Simulation summary

At the r2SCAN meta-GGA level, Sc6SiSe5 in C2/m shows a shear modulus G of 51 GPa and a Young's modulus E of 127 GPa.

According to r2SCAN+rVV10 with HSE06 band edges, TaRu (101) deposited on scandium oxysulfide (0001) (remark: this method failed a lab check: a barrier's change between two metals on one substrate) has an n-type Schottky barrier of 0.978 eV and a p-type Schottky barrier of 2.26 eV.